Simulation summary

Zr3Zn4In2 (C2/m), (010) surface, 8.8 Å film by hybrid DFT (HSE06) → work function 4.4 eV
MgLaCu (P-62m, No. 189), (10-10) surface, slab thickness = 6.6 Å by DFT-PBEsol → work function 2.9 eV
TiPt2, (010) film, about 8 Å thick, with Ni for the outermost Pt by DFT-PBEsol → work function 4.1 eV
Ca$_2$Cu$_2$Ga, (100) surface slab, approx. thickness 8 Å, Cd instead of the outermost Ca by hybrid DFT (HSE06) → work function 4.3 eV
TiPt$_3$Si$_6$ (P3m1, No. 156), (11-20) surface, slab thickness = 7.6 Å by DFT (r2SCAN) → work function 4.8 eV
BaScSi (P4/nmm, No. 129), (100) surface, slab thickness = 7.2 Å by DFT-PBEsol → work function 2.9 eV
Y$_3$Ag$_2$In (P4/mmm, No. 123), (101) surface, slab thickness = 10.3 Å by hybrid DFT (HSE06) → work function 3.4 eV
Ce$_2$Si$_7$ (Cmmm, No. 65), (110) surface, slab thickness = 5.7 Å by hybrid DFT (HSE06) → work function 3.9 eV
Ti$_5$ZnSb$_2$ (I4/mcm, No. 140), (101) surface, slab thickness = 9.2 Å by hybrid DFT (HSE06) → work function 3.8 eV
dizirconium carbide (Zr$_2$C), (001) surface slab, approx. thickness 9 Å, Hf instead of the outermost Zr by DFT (r2SCAN) → work function 3.7 eV
zirconium ditelluride (ZrTe$_2$) (C2/m, No. 12), (010) surface, slab thickness = 7.7 Å by optB88-vdW → work function 5.1 eV
TiAg4 (I4/m), (100) surface, 16.1 Å film by vdW-DF-cx → work function 4.2 eV
Rh$_3$NiAl$_6$ (P3m1, No. 156), (11-20) surface, slab thickness = 6.2 Å by WC → work function 4.5 eV
Ta2MnFe (P4/mmm), (110) surface, 4.3 Å film by DFT (r2SCAN) → work function 4.5 eV
V$_{11}$Cr (Cmmm, No. 65), (010) surface, slab thickness = 6.3 Å by DFT (r2SCAN) → work function 4.9 eV
HfTiCu (P4/nmm), (110) surface, 8.6 Å film by HISS → work function 4.1 eV
Nb$_3$W$_4$Mo (P4mm, No. 99), (110) surface, slab thickness = 9.0 Å by r²SCAN+D3(BJ)-ATM+SOC → work function 4.6 eV
AuAsTe (Cm, No. 8), (010) surface, slab thickness = 4.0 Å by mBEEF → work function 4.1 eV
FeAs4 (C2/m), (001) surface, 4.6 Å film by optPBE-vdW → work function 4.8 eV
ordered HfSb$_{0.5}$As$_{0.25}$P$_{0.25}$ (P-3m1, No. 164), (11-20) surface, slab thickness = 9.5 Å by optB88-vdW → work function 4.3 eV
LaRhBN (P4/nmm, No. 129), (001) surface, slab thickness = 22.4 Å by DFT (r2SCAN) → work function 1.8 eV
V$_3$Mo (Cmcm, No. 63), (001) surface, slab thickness = 4.3 Å by DFT (LDA) → work function 5.1 eV
ScHfRuCo (P4mm), (110) surface, 8.9 Å film by DFT-PBEsol → work function 4.3 eV
BaAg$_2$BSe$_4$ (I-42m, No. 121), (100) surface, slab thickness = 6.8 Å by DFT (LDA) → work function 5.2 eV